{"compound": "N penetration into hexagonal MoSi2 through its Si-terminated (10-11) surface", "system": "N overlayer of areal density 5.6 nm⁻² (4 atoms per cell), most weakly held atom penetrating from its optimal site no more than 2.15 Å beneath the surface to its optimal site 2.15 to 4.3 Å beneath it, remainder left adsorbed", "method": "BEEF-vdW on rescaled rev-vdW-DF2 geometries", "remark": "not checked against measurements; the layer reconstructs the surface, and other reconstructions may be lower; metastable, as a structure with another adatom moved lies lower; a lower route may have been missed", "ZPE-uncorrected overall barrier [eV]": 2.33}
{"compound": "lone Mn adatom at a square-microfaceted A step on Pt(111)", "method": "transition-state theory on PBEsol", "remark": "the same calculation in r2SCAN+rVV10 missed its lab check on barriers", "k_edge per path for hopping along the step foot (T = 25 °C) [s⁻¹]": 110, "k_edge per path for hopping along the step foot (T = 100 °C) [s⁻¹]": 15000, "k_edge per path for hopping along the step foot (T = 250 °C) [s⁻¹]": 4.2e+06, "k_edge per path for hopping along the step foot (T = 400 °C) [s⁻¹]": 9.6e+07}
{"compound": "α-cristobalite SiO2(101) with a single-silanol surface concentration of 4.9 × 10¹⁴ cm⁻²", "system": "reaction O-BBr2* + H2O → O-BBr(OH)* + HBr (co-reactant's ligand exchange; following O-H* + BBr3 → O-BBr2* + HBr; the grafted B is bonded to one O of the surface), 1.63 nm² supercell", "method": "HSE06-D3(BJ)//r²SCAN+rVV10 with a ωB97M-V cluster correction", "remark": "r2SCAN+rVV10 missed its lab check on barriers", "activation energy from the adsorbed state [eV]": 0.61, "barrier height measured from the separated reactants [eV]": -0.53, "reverse energy barrier from the product state before desorption [eV]": 0.41, "overall energy barrier including desorption (largest rise from any state to a subsequent one) [eV]": 0.61}
{"compound": "the reaction SiBr(CH3)3* → SiBr(CH3)2* + CH3* on W(110)", "method": "RPBE//rev-vdW-DF2", "remark": "only an estimate, as no saddle converged; further bonds break past the saddle; the top lies below the separated reactants or products", "forward barrier Ea,fwd, referenced to the adsorbed reactant [eV]": 0.88, "apparent activation barrier, referenced to the gas-phase reactant [eV]": 0.98}
{"compound": "amorphous HfO2 surface at a coverage of 6.7 OH per nm²", "system": "Si atom (bonded to 2 F, and to O of the surface) of intact adsorbed SiF2, adsorbed at an areal density of 0.84/nm²", "method": "PBEsol ΔSCF on r²SCAN+rVV10 geometries", "remark": "not checked against measurements; one small patch, and a learned potential made the glass", "ΔBE(Si 2p3/2) vs. gas-phase SiF2 (reference Si bonded to 2 F) [eV]": -3.55}
{"compound": "substrate-free film of 6 cation layers cut parallel to (10-10) from a wurtzite-type GaN crystal (P63mc)", "system": "bare 2×1 supercell of 33 Å² with 1 Y substituting for Ga, dopants in the surface cation layer", "method": "LDA on r²SCAN+rVV10 geometries", "remark": "the same calculation in r2SCAN+rVV10 missed its lab check", "segregation energy ΔE_seg (zero for Y at the film centre, negative = more stable) [eV per Y]": -1.036}
{"compound": "wurtzite GaN", "space_group": "P6_3mc, hexagonal", "system": "Ca atom occupying a Ga lattice site neighboring a Mn atom occupying a Ga lattice site, spin-polarized, total moment 4 μB at charge state -1 and 5 μB at charge state -2", "method": "DFT-r2SCAN", "remark": "the pair isn't bound at some charges; this method missed its lab check", "(−/2−) CTL above the VBM [eV]": 2.22, "(−/2−) CTL below the CBM [eV]": 0.14}
{"compound": "bilayer of GaSe-type Ga2SSe (Se-Ga-Ga-S from the bottom) on GaSe in AbbA BccB stacking", "system": "stacking written from the bottom layer up, anion sites capitalized, lattice mismatch fully accommodated by strain", "method": "HSE06 on r²SCAN+rVV10 geometries", "remark": "not checked against measurements", "computed energy gap [eV]": 2.6}
{"compound": "wurtzite AlN", "space_group": "P6_3mc, hexagonal", "system": "Mg atom occupying an Al lattice site neighboring a Mg atom occupying an Al lattice site, charge -1, spin 1/2, about Cs symmetry, nucleus: Al with 4 N at 1.85 to 1.90 Å, 2.95 Å from the atom with the most spin", "method": "PBEsol on HSE06 geometries", "remark": "the isotropic part lacks core polarization", "a_iso(²⁷Al) [MHz]": 0.32, "axial part b of the aluminum-27 hyperfine interaction (A∥ = A_iso + 2b) [MHz]": 0.34}
{"compound": "amorphous AlN with one added Ag atom", "system": "defect charge +1, EF at mid-gap, mean over cells (lowest-energy site in each)", "method": "DD-PBE0 on r²SCAN geometries", "remark": "not checked against measurements; a learned potential made the glass; the glass settled further in some cells", "solution energy relative to a free Ag atom [eV]": -0.64}
{"compound": "bare β-Ga2O3 (010) surface", "system": "surface Ga atom (bonded to 3 O, and to N of the adsorbate; 0.3 Å below the adsorbate-free surface's top heavy atom) beside reacted SiH(NMe2)3 (split into C4H12N2Si (on Ga and O), H (on Ga) and C2H6N (on Ga)), adsorbed at an areal density of 0.73/nm²", "method": "PBEsol ΔSCF on r²SCAN+rVV10 geometries", "remark": "its lab check passed, but had no case like this; the surface is metastable, as it has a lower form; its calibration, in a metal, may not carry over; other products may be lower", "Ga 2p3/2 core ionization energy (relative to the vacuum level of the surface with no adsorbate, calibrated using one experimental peak) [eV]": 1123.00}
{"compound": "Ca+Si co-substituted rocksalt Al0.67Sc0.33N (cation-site fractions: 2.08% Ca, 2.08% Si)", "system": "zero stress, one Al30Sc16SiCaN48 special quasirandom structure (SQS)", "method": "r²SCAN+rVV10", "Al effective coordination number": 5.8, "mean bond distance of Al to its bonded neighbours [angstrom]": 2.070, "Sc effective coordination number": 5.9, "mean bond distance of Sc to its bonded neighbours [angstrom]": 2.166, "Ca effective coordination number": 5.9, "mean bond distance of Ca to its bonded neighbours [angstrom]": 2.239}
{"compound": "H–Si(100)(2×1) with one Si–H bond per dimer atom", "system": "band of the C-C stretch of CH bonded to two C and Ru (mixed with the bend of CH bonded to two C and Ru; the 2nd highest in wavenumber of 3 such; one mode per cell) at the reacting site after the step Si-H* + Ru(EtCp)(dmpd) → Si-Ru(EtCp)* + Hdmpd (dmpd = 2,4-dimethylpentadienyl), cell area 1.2 nm²", "method": "r²SCAN+rVV10", "remark": "the product may have lower forms", "average length of the stretching bonds [angstrom]": 1.420, "Cartesian IFC between the bonded atoms in the bond direction [eV/Å²]": 29.6, "relative weight of the specified vibration in the band [%]": 49}
{"compound": "SiH4* scission to SiH3* + H* over Ni-terminated δ-phase Ni2Si (100) (lattice axes b < a < c) carrying 2.9 preadsorbed CH2CHCH2 per nm²", "system": "surface cell area 1.05 nm²", "method": "RPBE//rev-vdW-DF2", "remark": "the layer rearranges into a higher form than its reference, and a lower one may exist; no saddle was found on the path", "barrier along the proposed path, relative to the adsorbed reactant [eV]": 0.03, "ΔE from the separately adsorbed products to the top of the proposed path [eV]": 0.06, "peak energy of the proposed reaction pathway with respect to the gaseous reactant [eV]": -0.42, "coverage-induced shift of the proposed path's energy maximum (vs. clean surface, gas-phase reference) [eV]": 0.66}
{"compound": "the aqueous equilibrium [Sc(C2O4)(H2O)5]⁺ + C2O4²⁻ ⇌ [Sc(C2O4)2(H2O)3]⁻ + 2 H2O", "system": "ligand, in any protonation state: oxalate", "method": "ωB97M-V/C-PCM//B3LYP-D4 with no outer waters", "remark": "the same calculation in ωB97M-V/SMD missed its lab check", "log K for binding at 25 °C": 24.1}
{"compound": "amorphous oxide of In and Zn in the atomic ratio 5:1", "system": "In atom (bonded to 5 O; 3.00 Å from the defect) at an O vacancy with one H 2.3 Å away (charge -1; as H on metal; the missing O was bonded to 1 In and 2 Zn; the metals nearest to the vacant site are Zn at 1.5 Å, Zn at 1.6 Å, In at 1.8 Å, In at 3.0 Å and In at 3.7 Å)", "method": "DFT-r2SCAN", "remark": "such values missed their lab check, which had only other elements; a learned potential made the glass; it may ionize in a larger cell; metals trap two of the electrons, and in HSE06 such forms are almost never as stable as charge +1", "¹¹⁵In NQCC (C_Q) [MHz]": 129, "ηQ": 0.75}
{"compound": "isolated Hf atom adsorbed at the B-type ledge of Al(111) (triangular microfacet geometry)", "method": "DFT-PBEsol", "remark": "the same calculation in r2SCAN+rVV10 missed its lab check on barriers; the adatom is metastable, as it's lower once it enters or rearranges the surface", "diffusion barrier for hops on the terrace above the step [eV]": 0.210, "migration barrier along the step bottom, by hopping [eV]": 0.164, "downhill hopping barrier across the step, from the upper edge [eV]": 1.006, "EES (hopping), descent saddle relative to terrace saddle [eV]": 1.010, "energy barrier for an adatom at the upper step edge to descend by exchange with a step-edge atom [eV]": 0.025, "ΔEES for the exchange mechanism, ETS(descent) − ETS(terrace) [eV]": 0.029}
{"compound": "perfect crystal of fluorite NiSi2", "system": "stretched perpendicular to the (111) plane at 0 K, zero lateral and shear strain, smallest unit cell, which cannot slip, positive values tensile", "method": "DFT-r2SCAN", "σnn(ε = 48%) [GPa]": 28.1}
{"compound": "reaction CoH(PF3)4* → CoH(PF3)3* + PF3* on Co/Si-terminated CoSi(100) precovered with 5.1 CH3 per nm²", "system": "surface cell area 1.56 nm²", "method": "optB88-vdW//rev-vdW-DF2", "remark": "the same calculation in rev-vdW-DF2 missed its lab check on clean surfaces' barriers; only an estimate, as no saddle converged", "apparent activation barrier, referenced to the gas-phase reactant [eV]": 0.33}
{"compound": "ZB InP", "system": "Cd atom occupying an In lattice site neighboring an O atom occupying a P lattice site, charge 0, atom: Cd with 3 P at 2.54 Å and 1 O at 2.69 Å, part of the defect", "method": "PBEsol ΔSCF on r²SCAN geometries", "remark": "such values missed their lab check, which had only other elements; HSE06 may give another structure; one k-point can split like atoms by about 0.3 eV", "Cd 3d XPS chemical shift vs. Cd on the In site (q = -1) [eV]": 0.63}
{"compound": "plasma-free ALD of Rh onto Rh(111) from (η5-MeC5H4)Rh(η4-1,3-C6H8) and N2O, dosed in that order", "system": "doses: 10 Pa for 2 s then 100 Pa for 10 s, with 5 s purges, chd: 1,3-cyclohexadiene", "method": "a mean-field microkinetic model on r²SCAN+rVV10//rev-vdW-DF2 (worse than guessing on published processes)", "remark": "this model missed its lab check; the model has no sink for the precursor's carbon, so any that stays limits growth; the slab's lower magnetic state isn't used", "lower bound of the atomic layer deposition temperature window, scanned over 50–400 °C [°C]": 325}
{"compound": "one Mg atom filling a monovacancy 2.3 Å beneath the Ru(10-11) surface", "method": "rev-vdW-DF2", "Mg height above the topmost atoms of the clean surface [angstrom]": -2.31, "Mg displacement from the ideal lattice site [angstrom]": 0.03, "shortest Mg–Ru distance [angstrom]": 2.65, "partial charge on Mg from Bader analysis [e]": 1.51, "largest atomic displacement in the host lattice [angstrom]": 0.09}
{"compound": "amorphous In-Ga-Zn oxide (In:Ga:Zn = 4:2:3)", "system": "H atom (neighbours Zn at 1.58 Å (which has 3 O), In at 2.01 Å (5 O); nearest O at 2.60 and 2.69 Å) at interstitial H (charge -1; as H on metal; nearest metals Zn at 1.6 Å, In at 2.0 Å, Zn at 2.7 Å, Zn at 2.8 Å and Zn at 3.1 Å)", "method": "LAK on r²SCAN geometries", "remark": "such values missed their lab check, which had only other elements; a learned potential made the glass; usually not the lowest form at this charge; includes a lasting rearrangement of the glass", "electric quadrupole coupling constant C_Q of the ²H nucleus [MHz]": 0.071, "ηQ": 0.34}
{"compound": "CaF2", "space_group": "Fm-3m", "system": "interstitial F next to interstitial H, charge 0, C3v symmetry, local vibrational mode: the 3rd highest of 4", "method": "RPBE at r²SCAN's lattice", "harmonic vibrational frequency [cm^-1]": 530}
{"compound": "amorphous InGaZnO4 of low density (4.75 g/cm³)", "system": "Zn atom (neighbours O at 1.94, 1.94 and 2.03 Å; H at 1.62 Å; nearest metal Ga at 2.84 Å; 1.62 Å from the defect) at an O vacancy holding one H (charge -1; as H on metal; the missing O was bonded to 3 In; nearest metals In at 1.7 Å, In at 1.7 Å, In at 2.2 Å, Zn at 3.1 Å and Zn at 3.3 Å)", "method": "DFT-r2SCAN", "remark": "not checked against measurements; a learned potential made the glass; it may ionize in a larger cell; metals trap two of the electrons, and in HSE06 such forms are almost never as stable as charge +1; without the cell's charged background, about 0.2 eV higher per unit of positive charge; with the core hole its sign may differ", "initial-state chemical shift of the Zn 1s binding energy from its mean in the defect-free film [eV]": 0.41, "defect-induced initial-state shift in the Zn 1s binding energy of the same atom [eV]": 0.27}
{"compound": "amorphous oxide of In and Zn in the atomic ratio 1:5", "system": "Zn atom (bonded to 5 O; 3.46 Å from the defect) at interstitial H (charge -1; as H on metal; nearest metals Zn at 1.7 Å, Zn at 1.7 Å, Zn at 1.7 Å, Zn at 3.3 Å and Zn at 3.4 Å)", "method": "LAK on r²SCAN geometries", "remark": "such values missed their lab check; a learned potential made the glass; usually not the lowest form at this charge", "⁶⁷Zn C_Q [MHz]": -13.4}
{"compound": "glassy HfAl2O5", "system": "reaction Hf-O + NH3 → Hf-NH2 + H-O of one molecule with one Hf-O bond, at one representative 2.12 Å Hf–O bond, attacked Hf coordinated by 6 O, leaving O by 2 Al and 1 Hf at 117° and 132° to that bond", "method": "PBE0-D3(BJ) on r²SCAN+rVV10 geometries", "remark": "barely checked against measurements; a learned potential made the glass; other bonds change too; probably about 0.2 eV too low, to judge by coupled cluster on molecules; the search is unsure in glasses with a metal; includes the molecule's move from another atom, where it may react more easily; the attacked bond doesn't fully break", "activation energy relative to the molecule's lowest-energy state next to the bond [eV]": 2.02}
{"compound": "diamond-cubic Ge", "space_group": "Fd-3m", "system": "N on Ge's site next to Sn on Ge's site, at the measured lattice, charge -1, Cs symmetry, local vibrational mode: the highest of 2", "method": "DFT-HSE06", "remark": "the structure may be metastable in r2SCAN", "vibrational wavenumber in the harmonic approximation using a cell with 64 sites and a single k point [cm^-1]": 649}
{"compound": "clean RuAl(110) surface", "system": "ordered monolayer of the phosphonic acid C4H11O3P (R-PO(OH)2 → RPO3H* + ½ H2, R = butyl)", "method": "rev-vdW-DF2", "remark": "not checked against measurements; r2SCAN+rVV10's magnetism here may be an artefact; a small difference, which magnifies errors", "incremental reaction energy per added molecule (3.19 → 3.99 nm⁻², negative if exothermic) [eV]": -2.0}
{"compound": "α-Al2O3", "space_group": "R-3c", "system": "Mg on Al's site next to Y on Al's site, charge +2, spin 3/2, about C1 symmetry, nucleus: O with 2 Al at 1.91 to 1.92 Å, 1 Mg at 2.00 Å, 1 Y at 2.12 Å and 1 O at 2.18 Å, 2.62 Å from the atom with the most spin", "method": "DFT-HSE06", "oxygen-17 hyperfine interaction tensor eigenvalue closest to zero [MHz]": -5.93, "principal component of A(¹⁷O) with the second-largest magnitude [MHz]": -7.62, "¹⁷O principal hyperfine coupling constant (largest in magnitude) [MHz]": -55.0, "core-polarization contribution to the ¹⁷O isotropic hyperfine coupling constant [MHz]": 13.9}
{"compound": "bare wurtzite ZnO(10-10)", "system": "recoil ejection of O from the surface, kick 25° from the outward normal at a random open azimuth to the O atom, which has 3 O-Zn bonds to the surface and is outermost, 1.34 nm² cell at 0 K", "method": "DFT-r2SCAN", "⟨d(O-Zn)⟩ to the surface before the kick [angstrom]": 1.89, "q(O) of the kicked atom (Bader partitioning, before recoil) [e]": -1.22, "average Bader charge on the bonded Zn neighbours prior to recoil [e]": 1.25}
{"compound": "4H-SiC", "space_group": "P63mc", "system": "B on Si's site next to Cl on C's site, 4H polytype, charge +1, spin 1/2, on the hexagonal site of C and the quasi-cubic site of Si, about C1 symmetry, nucleus: Si with 4 C at 1.89 to 1.90 Å and 1 Si at 2.64 Å, 2.64 Å from the atom with the most spin", "method": "DFT-HSE06", "remark": "the isotropic part lacks core polarization", "weakest principal silicon-29 hyperfine coupling [MHz]": -22.0, "²⁹Si principal hyperfine coupling constant (intermediate in magnitude) [MHz]": -22.3, "silicon-29 hyperfine interaction along the principal axis of strongest coupling [MHz]": -26.0}